Mg5SSe4 (R3m) was studied in LAK, where its electron effective mass m* equals 0.25 m₀.
CdPb3S2Se2 (Pmm2) was studied in vdW-DF2 (remark: doubtful: the gap is so narrow that the bands may be inverted), where its electron effective mass m* equals 0.26 m₀.